First-principles data

We ran r2SCAN meta-GGA on a (001)-oriented TlPd₇ surface (#123) (remark: on the Pd side of (001), next to Pd) and found that its energy barrier for dissociating gaseous H₂O on the surface (r²SCAN) is 0.34 eV, its r2SCAN H₂O* dissociation barrier is 0.77 eV, its H₂O dissociation TS energy (r2SCAN) is 0.34 eV and its r2SCAN energy of H₂O fragments coadsorbed on neighboring sites is -0.39 eV.
We ran HSE06 hybrid DFT on CdCuSCl (#59) and found that its theoretical minimum direct band gap is 1.24 eV and its theoretical electronic band gap Eg with SOC included is 1.24 eV.
We ran HSE06 hybrid DFT on Zn3InAl5Se12 (C2) and found that its theoretical E_gap is 2.74 eV.
When a (001)-oriented Rb₁₆B₈O₂₁ surface (#1) is calculated with r2SCAN meta-GGA (remark: perhaps lowered by a distortion), the specific surface energy is 0.47 J/m^2.
When InAl4N5 (P21) is calculated with r2SCAN meta-GGA, the B0 is 197 GPa.
We ran r2SCAN+rVV10 on AlBeCsTe₂Se (#20) and found that its average volume per atom is 32.1 Å³/atom.
We ran r2SCAN meta-GGA on a (211)-oriented Pd₂CsP₄ surface (#139) and found that its specific surface energy is 0.37 J/m^2.
When Zn4Sb2O9 (P-3c1) is calculated with r2SCAN meta-GGA, the theoretical E_gap is 1.85 eV.
We ran r2SCAN meta-GGA on kyawthuite (bismuth antimonate) and found that its theoretical minimum direct band gap is 3.37 eV.
We ran r2SCAN+rVV10 on V10S21 (P-1) (remark: the magnetic order is undecided) and found that its magnetic moment is 0.52 μB per atom.
When Mn₂ThB₂C (#139) is calculated with r2SCAN meta-GGA, the average volume per atom is 13.0 Å³/atom.
When AlScBeZnO₅ (#55) is calculated with r2SCAN meta-GGA, the B0 is 189 GPa.